## reactant complex of the gas-phase oxidative addition NbCp(CO)3 + HI → NbHCpI(CO)3, spin singlet
r2SCAN-D4//ωB97X-D3(BJ) results
remark: not checked against measurements
ΔH(298 K) relative to separated reactants: -77.9 kJ/mol

## chlorine-passivated Si(100)-2×1 surface with one chlorine atom on each dimer atom, etch step (*Si)2(*SiCl)SiCl + Cl2(g) → (*Si)2SiCl2 + *SiCl2 (Cl2 breaking the Si-Si dimer bond; biaxially strained by -2%), cell area 1.14 nm²
r2SCAN+rVV10 results
ΔE_ZPE of adsorption into the pre-reaction state: 0.01 eV
ZPE(product) − ZPE(separated reactants): 0.05 eV

## Zr(cyclo[C(CH3)CHCCHCH])(CH3O)(MeCp)(CH3) adsorbed on Al-terminated D023-ZrAl3(110)
rev-vdW-DF2 results
remark: this method missed its lab check
formation energy taking Zr(s), CH₄(g), H₂O(g) and H₂(g) as the reference states: 9.78 eV

## distorted, bare (100) slab of cubic TaN, surface Ta atom (bonded to 5 N, and to Cl of the adsorbate; 0.5 Å below the adsorbate-free surface's top heavy atom; one of 3 alike) beside reacted PCl3 (split into P (on N and Ta) and 3 × Cl (on Ta)), θ = 0.65 nm⁻²
r2SCAN+rVV10 results
remark: the thin slab distorts; the surface is metastable, as it has a lower form; other products may be lower
shortest Ta–N bond length: 2.17 angstrom
Ta-N bond length (max): 2.31 angstrom
substrate–adsorbate bond distance d(Ta–Cl): 2.35 angstrom

## cubic Cu-Pd compound CuPd (space group Pm3̄m, #221), sheared along [11̄1] on (110), cell otherwise free to relax
r2SCAN meta-GGA results
remark: past the first instability in r2SCAN
relative volume change at 7% shear strain: 0.1 %
relative volume change at 7.9% shear strain: 0.1 %
relative volume change at 8.8% shear strain: 0.1 %
relative volume change at 10.5% shear strain: 0.2 %
relative volume change at 11.4% shear strain: 0.2 %
relative volume change at 11.8% shear strain: 0.2 %

## W monomer at a close-packed step on Ta(110)
r2SCAN+rVV10 results
remark: this method missed its lab check on metal adatoms; the slab's magnetism may be an artefact
step-foot adsorption energy, E_ads = E(slab+atom) − E(slab) − E(atom): -7.547 eV

## α-aluminum oxide (space group R3̄c, #167), germanium–vacancy defect pair (Ge_Al–Va_O), spin-polarized, total moment 1 μB at charge state -2 and 0 μB at charge state -3
r2SCAN meta-GGA results
remark: the same atoms are lower as another defect; a lower electronic state was found; such barriers missed their lab check, and real ones can be far lower
classical electron-capture energy barrier from the crossing of the configuration-coordinate curves, initial charge -2: 0.04 eV
Marcus barrier for electron capture in charge state -2: 0.03 eV

## α-cristobalite SiO₂(101) with a single-silanol density of 4.9 nm⁻², reaction O-WF5* + iPrOH → O-WF4(OiPr)* + HF (co-reactant's ligand exchange; following O-H* + WF6 → O-WF5* + HF; the grafted W is bonded to one O of the surface), cell area 1.63 nm²
r2SCAN+rVV10 results
remark: not checked against measurements
adsorption energy E_ads of the reactant (negative = exothermic): -0.95 eV
energy of the separated products relative to the separated reactants: -0.33 eV
reaction energy at the best site found, after byproduct desorption and relative to the separated reactants: -0.45 eV
reaction energy ΔE from non-interacting reactants to adsorbed products, desorption not included: -0.64 eV
desorption energy E_des of the gaseous product: 0.31 eV

## MoO₂Cl₂(ads) → MoO₂Cl(ads) + Cl(ads) on Si-terminated Mo₃Si(110) at an Cl precoverage of 7.4 nm⁻², supercell area of 1.35 nm²
r2SCAN+rVV10//rev-vdW-DF2 results
remark: the same calculation in rev-vdW-DF2 missed its lab check on clean surfaces' barriers; the layer rearranges into a higher form than its reference, and a lower one may exist; the barrier may be too high, as the path starts above the reactants' lowest state; the saddle is mainly another motion than the bond's breaking
forward activation barrier from the adsorbed reactant: 1.68 eV

## gas-phase dissociative ionization e⁻ + Co(NMe2)2 → Co(NMe2) + NMe2⁺ (rearranged) + 2 e⁻
CCSD(T)//ωB97X-D3(BJ) results
remark: not checked against measurements; a ground state's spin is unsure
0 K thermochemical limit for the reaction: 8.88 eV

## C₂H₅ on EtCp-precovered Ir(111) (1.9 EtCp/nm²), supercell area of 1.61 nm²
rev-vdW-DF2 results
q_ads (Bader): -0.15 e
adsorption-induced work function change: 0.05 eV
highest harmonic wavenumber of the adsorbate: 2962 cm-1

## amorphous In-Ga-Zn-O (In:Ga:Zn = 1:4:1), Ga atom (bonded to 4 O; 3.72 Å from the defect) at interstitial H (charge -1; as a hydroxyl; nearest metals In at 2.4 Å, Ga at 2.5 Å, Ga at 2.7 Å, In at 2.8 Å and In at 2.8 Å)
r2SCAN meta-GGA results
remark: not checked against measurements; a learned potential made the glass; metals trap two of the electrons, and in HSE06 such forms are almost never as stable as charge +1; includes a lasting rearrangement of the glass; without the cell's charged background, about 0.2 eV higher per unit of positive charge; with the core hole its sign may differ
Ga 1s binding energy shift in the initial-state approximation, relative to the Ga mean in the pristine film: 0.34 eV
Ga 1s binding energy shift in the initial-state approximation, relative to the same atom without the defect: 0.09 eV

## α-AlF3(01-12) at its sixfold site, reaction Al(OiPr)2* + F* → Al vacancy + AlF(OiPr)2(g) at a top Al atom (originally bonded to 6 F), 1.92 nm² cell
RPBE//r2SCAN+rVV10 results
remark: not checked against measurements; a state may be metastable
energy to desorb the etch product: 2.54 eV

## a-GaZnO (Ga:Zn = 2:1), H atom (neighbours Ga at 1.56 Å (which has 3 O); nearest O at 2.58 and 2.75 Å) at interstitial H (charge -1; as H on metal; nearest metals Ga at 1.6 Å, Ga at 2.7 Å, Zn at 3.0 Å, Zn at 3.0 Å and Ga at 3.1 Å)
HSE06 on r2SCAN geometries results
remark: such values missed their lab check, which had only other elements; a learned potential made the glass; usually not the lowest form at this charge
quadrupolar coupling C_Q(²H): 0.079 MHz
quadrupolar asymmetry: 0.05

## a-InGaO (In:Ga = 2:1), In atom (bonded to 6 O at 2.10 to 2.26 Å), defect-free quenched configuration #4
HSE06 on r2SCAN geometries results
remark: such values missed their lab check, which had only other elements; a learned potential made the glass
¹¹⁵In nuclear quadrupole coupling constant (C_Q): -168 MHz

## tetragonal RuO₂ (ruthenium(IV) oxide) (space group P4₂/mnm, #136), N bound to the Ru vacancy, N with 1 NN O, one host atom moved: O_O → O_Ru
r2SCAN meta-GGA results
remark: run without spin, though r2SCAN would give the crystal moments
Bader charge on N: 0.08 e
Bader atomic volume of nitrogen: 8.4 Å^3